At the DFT-LDA level, ordered Ba₄RhAs₀.₅P₀.₅ in P1̄, no. 2 shows an electronic DOS in a window of about ±0.4 eV centered on the Fermi energy of 0.595 states/eV per atom.
According to r2SCAN meta-GGA, Al1 Mo2 Ti3 in P4/mmm, no. 123 has an electronic DOS in a window of about ±0.4 eV centered on the Fermi energy of 0.973 states/eV per atom.